Simulation summary

r2SCAN+rVV10 run on one Ne atom on free-standing monolayer h-BN with a triangular nine-atom hole (six B and three N) whose 9 rim atoms each carry one H (remark: r2SCAN+rVV10 missed its lab check on the few such cases measured) finished: adsorption energy (in its physisorption well, negative if bound) = -0.067 eV, barrier to pass through the sheet from its physisorption well = 0.028 eV
RPBE-D3//r2SCAN+rVV10 run on BH₃ on (2×1) Si₀.₅Ge₀.₅(100) with the dimer dangling bonds saturated by hydrogen, one H per dimer atom, molecular adsorbate, areal density 0.82 nm⁻² (remark: not checked against measurements; one random arrangement of the alloy) finished: adsorption energy (against half a free B2H6 molecule) = 0.21 eV
RPBE-D3(0) on r2SCAN+rVV10 geometries run on one O2 molecule on free-standing pristine monolayer 1H-MoS2 (remark: r2SCAN+rVV10 missed its lab check on the few such cases measured; the gas may also react with the sheet) finished: adsorption energy (in its physisorption well, negative if bound) = -0.089 eV
ωB97M-V//r2SCAN+rVV10 run on AlCl₃-adsorbed fluorinated α-Al₂O₃(0001) slab with 5.1 terminal and 5.1 bridging F per nm², molecular adsorbate, areal density 0.73 nm⁻² (remark: not checked against measurements) finished: adsorption energy (against half a free Al2Cl6 molecule) = -0.88 eV
HSE06-D3(BJ)//r2SCAN+rVV10 run on clean GaP(001)-2×4 with mixed dimers, reaction As4(g) → As4* (adsorption of a growth species), 2.36 nm² supercell (remark: not checked against measurements) finished: adsorption energy (negative if bound) = -1.25 eV
BEEF-vdW on rescaled rev-vdW-DF2 geometries run on F adatom on Cu(111), 2.0 × 10¹⁴ F atoms/cm², lowest-energy position (remark: the same calculation in rev-vdW-DF2 missed its lab check on pure metals) finished: adsorption energy (F taken from gaseous HF minus ½ H2, negative if exothermic) = -0.29 eV
rev-vdW-DF2 run on O adatom on Ta(110), 1.6 × 10¹⁴ O atoms/cm², lowest-energy position (remark: this method missed its lab check on pure metals) finished: adsorption energy (O taken from gaseous H2O minus H2, negative if exothermic) = -2.72 eV
r2SCAN+rVV10 on rescaled rev-vdW-DF2 geometries run on H adatom on Pd(111), 1.7 × 10¹⁴ H atoms/cm², lowest-energy position (remark: the same calculation in rev-vdW-DF2 missed its lab check on pure metals) finished: adsorption energy (H taken from gaseous ½ H2, negative if exothermic) = -0.69 eV
ωB97M-V//r2SCAN+rVV10 run on AlMe3 adsorbed on fluorinated anatase TiO2(001), with 4.7 terminal F per nm², molecular adsorbate, areal density 0.78 nm⁻² (remark: not checked against measurements; the real surface's reconstruction is left out; at best metastable, as a reacted form is lower in r2SCAN+rVV10) finished: adsorption energy (against half a free Al2Me6 molecule) = -0.92 eV
HSE06-D3//r2SCAN+rVV10 run on AlMe3 adsorbed on fluorinated monoclinic HfO2(001), with 7.6 bridging F per nm², molecular adsorbate, areal density 0.95 nm⁻² (remark: not checked against measurements; one of several forms of this termination; the surface is metastable, as it has a lower form) finished: adsorption energy (against half a free Al2Me6 molecule) = -1.32 eV
RPBE-D3//r2SCAN+rVV10 run on AlMe2Cl adsorbed on Ge(110), with one H on each top Ge atom, coverage 0.74 per nm², intact (remark: not checked against measurements) finished: adsorption energy (against half a free [AlMe2Cl]2 molecule) = 0.04 eV
RPBE on rescaled rev-vdW-DF2 geometries run on atomic O on the Al-terminated Al3Ta(110) surface, 1.4 O atoms/nm², most stable site (remark: the same calculation in rev-vdW-DF2 missed its lab check on pure metals) finished: adsorption energy (O taken from gaseous H2O minus H2, negative if exothermic) = -1.21 eV
r2SCAN+rVV10 run on AlMe3 adsorbed on Si(100)-(2×1), with one OH and one H on each dimer, and every OH on the same side of the row, molecular adsorbate, areal density 0.85 nm⁻² (remark: not checked against measurements; at best metastable, as a reacted form is lower in r2SCAN+rVV10) finished: adsorption energy (against half a free Al2Me6 molecule) = -0.74 eV
r2SCAN+rVV10 run on pristine mixed-dimer-terminated InP(001)-2×4, reaction GaCH3(g) → GaCH3* (adsorption of a growth species), 2.77 nm² surface cell (remark: not checked against measurements; a bond of the slab itself opens) finished: adsorption energy (negative if bound) = -1.92 eV
r2SCAN+rVV10 on rescaled rev-vdW-DF2 geometries run on atomic O on the Si-terminated NbSi2(10-12) surface, 1.0 O atoms/nm², most stable site (remark: the same calculation in rev-vdW-DF2 missed its lab check on pure metals) finished: adsorption energy (O taken from gaseous H2O minus H2, negative if exothermic) = -1.60 eV
rev-vdW-DF2//r2SCAN+rVV10 run on AlCl3 adsorbed on fluorinated monoclinic ZrO2(001), with 7.5 bridging F per nm², coverage 0.93 per nm², intact (remark: not checked against measurements) finished: adsorption energy (against half a free Al2Cl6 molecule) = -1.31 eV
RPBE-D3(0) on r2SCAN+rVV10 geometries run on one Ne atom on free-standing pristine monolayer 1T-PtSe2 (remark: r2SCAN+rVV10 missed its lab check on the few such cases measured) finished: adsorption energy (in its physisorption well, negative if bound) = -0.034 eV
r2SCAN+rVV10 run on AlMe3 adsorbed on Pt(111), with a quarter layer of O in fcc hollows (2×2), coverage 0.94 per nm², intact (remark: not checked against measurements; at best metastable, as a reacted form is lower in r2SCAN+rVV10) finished: adsorption energy (against half a free Al2Me6 molecule) = -0.40 eV
RPBE//r2SCAN+rVV10 run on clean 2×1 Si(001) with all top-layer sites occupied by arsenic, reaction GaCl(g) → GaCl* (adsorption of a growth species), 2.36 nm² surface cell (remark: not checked against measurements) finished: adsorption energy (negative if bound) = 0.11 eV
RPBE-D3//r2SCAN+rVV10 run on AlMe2Cl adsorbed on α-quartz SiO2(10-10) with 7.6 vicinal silanols per nm², molecular adsorbate, areal density 0.76 nm⁻² (remark: the same calculation in r2SCAN+rVV10 missed its lab check) finished: adsorption energy (against half a free [AlMe2Cl]2 molecule) = -0.54 eV
rev-vdW-DF2 on r2SCAN+rVV10 geometries run on one He atom on free-standing monolayer 1H-MoS2 with two neighbouring S vacancies in the upper face (remark: r2SCAN+rVV10 missed its lab check on the few such cases measured) finished: adsorption energy (in its physisorption well on the upper side, negative if bound) = -0.021 eV
r2SCAN+rVV10 run on AlMe3 adsorbed on fluorinated β-Ga2O3(010), with 2.9 terminal F and 8.7 bridging F per nm², molecular adsorbate, areal density 0.73 nm⁻² (remark: not checked against measurements; partly dissociated, with a bond stretched by over 18%; the surface is metastable, as it has a lower form; at best metastable, as a reacted form is lower in r2SCAN+rVV10) finished: adsorption energy (against half a free Al2Me6 molecule) = -1.57 eV
RPBE-D3//r2SCAN+rVV10 run on AlMe3 adsorbed on fluorinated hexagonal La2O3(0001), with 15.0 F per nm², coverage 0.83 per nm², intact (remark: not checked against measurements; one of several forms of this termination; the surface is metastable, as it has a lower form) finished: adsorption energy (against half a free Al2Me6 molecule) = -0.58 eV
HSE06-D3//r2SCAN+rVV10 run on AlMe2Cl adsorbed on GaAs(100)-(2×2), ending in As dimers with one H each, molecular adsorbate, areal density 0.78 nm⁻² (remark: not checked against measurements) finished: adsorption energy (against half a free [AlMe2Cl]2 molecule) = -0.65 eV
vdW-DF2 run on Al(CH3)3 on a clean NiAl(110) slab, molecular adsorbate, areal density 1.08 nm⁻² (remark: the same calculation in r2SCAN+rVV10 missed its lab check) finished: adsorption energy (against half a free Al2Me6 molecule) = -0.23 eV
rev-vdW-DF2 on r2SCAN+rVV10 geometries run on one Ne atom on unsupported pristine monolayer WSe₂ in the 1H phase (remark: r2SCAN+rVV10 missed its lab check on the few such cases measured) finished: adsorption energy (in its physisorption well, negative if bound) = -0.049 eV, energy relative to the free gas (in its well within the opening) = 7.25 eV
r2SCAN+rVV10 run on AlCl3 adsorbed on hydroxylated rutile SnO2(110), with 4.7 terminal OH and 4.7 bridging OH per nm², coverage 0.78 per nm², intact (remark: not checked against measurements; depends on the slab's thickness; a bond of the surface opens) finished: adsorption energy (against half a free Al2Cl6 molecule) = -1.55 eV
r2SCAN+rVV10 on rescaled rev-vdW-DF2 geometries run on O(ads) on the (Co,Si)-terminated (100) face of CoSi, 1.3 × 10¹⁴ O atoms/cm², lowest-energy position (remark: the same calculation in rev-vdW-DF2 missed its lab check on pure metals; the slab may have a lower magnetic state; the clean slab may be magnetic) finished: adsorption energy (O taken from gaseous H2O minus H2, negative if exothermic) = -0.49 eV
rev-vdW-DF2 on r2SCAN+rVV10 geometries run on individual HCl molecule on an unsupported graphene monolayer containing a single-ring six-vacancy cluster with 6 N_C substitutions on its rim (remark: r2SCAN+rVV10 missed its lab check on the few such cases measured) finished: adsorption energy (in its physisorption well, negative if bound) = -0.480 eV
HSE06-D3//r2SCAN+rVV10 run on AlMe2Cl adsorbate on pristine In₀.₅Ga₀.₅As(110), molecular adsorbate, areal density 0.69 nm⁻² (remark: the same calculation in r2SCAN+rVV10 missed its lab check; the alloy is an ordered stand-in) finished: adsorption energy (against half a free [AlMe2Cl]2 molecule) = -1.18 eV
RPBE-D3(0) on r2SCAN+rVV10 geometries run on one Xe atom on free-standing monolayer h-BN with a six-atom hole (one ring) whose 6 rim atoms each carry one H (remark: r2SCAN+rVV10 missed its lab check on the few such cases measured) finished: adsorption energy (in its physisorption well, negative if bound) = -0.152 eV
ωB97M-V//r2SCAN+rVV10 run on AlCl3 adsorbed on GaN(0001), with NH2 on three in four of the top Ga atoms and NH3 on the rest, coverage 0.95 per nm², intact (remark: not checked against measurements; the slab has an unscreened polarization field) finished: adsorption energy (against half a free Al2Cl6 molecule) = -1.19 eV